| Compound | Symmetry | Theory | Remark | Energy relative to the composition-weighted average of Hf₃ZrO₈ and Hf₃SnO₈ in their I4̄2m forms [meV/atom] |
|---|---|---|---|---|
| Hf₆O₁₆SnZr | No. 38 | LAK | doubtful: it includes the strain energy of another functional's geometry | 2.299 |